| formula | space group | case | functional | result |
|---|---|---|---|---|
| B2 C1 Co2 Tm1 | I4/mmm, tetragonal | - | PET-OMat-S (machine-learned potential) | atomic volume 10.6 Å3/atom |
| (100)-oriented As1 Pd1 Y1 surface | Pnma, orthorhombic | 6.9 Å thin film | TASK | WF 0.89 eV |
| Ca4 N1 Sn2 | - | (001) slab, thickness ≈ 7 Å, indices referred to the ordered cell | PBEsol | DOS near EF (about ±0.2 eV) 0.597 states/eV per atom |
| ordered CoGa0.5Al0.5 | - | (110) slab, t ≈ 8 Å, outermost Al atoms replaced with Hf | HSEsol | WF 4.44 eV |